Calculated properties

| Formula | Symmetry | Functional | Calculated VBM–CBM gap [eV] |
|---|---|---|---|
| MgBe19S20 | Cc | DFT-r2SCAN | 2.62 |
| ZrPdAu2 | Pmmn | DFT-HSE06 | 0.00 |